[PET-OMat-S (machine-learned potential)] SnPb₂Se₂Te [P3m1], substitutional copper on the tin site (Cu_Sn), 1 out of 4: ΔE_sub = 1.08 eV
[GGA-PBEsol] calcite-type TiBO₃, substitutional zirconium on the titanium site (Zr_Ti), 1 out of 8: ΔE_sub = -0.27 eV
[optB88-vdW] tetradymite-type Sb2SeTe2 [R-3m], Lu substituting for Sb, 1 in 14 (remark: doubtful: it includes the strain energy of another functional's geometry): ΔE_sub = -3.43 eV
[r²SCAN] Sn₃BaO₄ [P6̄2c], substitutional bismuth on the tin site (Bi_Sn), 1 out of 12: ΔE_sub = 1.94 eV
[PET-OMAD-S (machine-learned potential)] TaW3Mo4 [Pmmm], V substituting for W (site 2 of 2), 1 in 12: ΔE_sub = -0.23 eV
[r²SCAN] ScY₅N₆ [C2/m], substitutional hafnium on the yttrium site (Hf_Y) (site 3 of 3), 1 out of 15 (remark: doubtful): ΔE_sub = -0.70 eV
[r²SCAN+D3(BJ)] Ru₂O₅ [C2/c], substitutional carbon on the oxygen site (C_O) (site 3 of 3), 1 out of 20: ΔE_sub = 4.49 eV
[HSE06] RhLa₂Se [R3̄m], substitutional chlorine on the selenium site (Cl_Se), 1 out of 7 (remark: doubtful: it includes the strain energy of another functional's geometry): ΔE_sub = 0.16 eV
[GGA-PBEsol] InYb₂Ge₂ [P4/mbm], substitutional aluminum on the indium site (Al_In), 1 out of 6 (remark: doubtful: two programs disagree under PBEsol): ΔE_sub = 0.00 eV
[PET-OMat-S (machine-learned potential)] L12 Pd₃Ti [Pm3̄m], substitutional sodium on the titanium site (Na_Ti), 1 out of 8: ΔE_sub = 1.63 eV
[GGA-PBEsol] GaCu₄La [F4̄3m], substitutional nickel on the copper site (Ni_Cu), 1 out of 16: ΔE_sub = -0.03 eV
[PET-OMAD-S (machine-learned potential)] Mo₄V₃ [R3̄], substitutional tungsten on the molybdenum site (W_Mo) (next to 2 Mo and 6 V), 1 out of 16: ΔE_sub = 0.08 eV